- Pca2_1 Hf0.5Zr0.5O2 (101) slab in vacuum (8 cation layers), polar axis c, Hf and Zr in alternate planes, with 1 × (F⁻ added on the positive face and H⁺ added on the negative face) per 37 Å² cell: HSE06 on r2SCAN+rVV10 geometries (remark: not checked against measurements; sensitive to the arrangement of H; the k-mesh can miss a band edge) ionisation energy of the positively polarised face 7.62 eV, ionization energy of the negative polar surface 6.68 eV, E_ea (positively polarised face) 2.33 eV, electron affinity (negative polarization face) 1.38 eV, theoretical E_g (counting any surface states) 5.30 eV
- Pca2_1 ZrO2 (100) slab in vacuum (6 cation layers), polar axis c, with 2 × (O added as a peroxide) on each face per 26 Å² cell: one-shot HSE06 on r2SCAN+rVV10 orbitals and geometries (remark: not checked against measurements; the k-mesh can miss a band edge) IP (average of both sides) 8.80 eV, χ (mean of both faces) 4.09 eV, theoretical E_g (counting any surface states) 4.71 eV
- freestanding HfO2 membrane with (110) faces and 8 cation layers, derived from the monoclinic P21/c polymorph, with 1 × (O added as a peroxide) on each face per 38 Å² cell: one-shot HSE06 on r2SCAN+rVV10 orbitals and geometries (remark: this method missed its lab check; the k-mesh can miss a band edge) ionisation energy I from bulk E_v (mean of top and bottom faces) 7.36 eV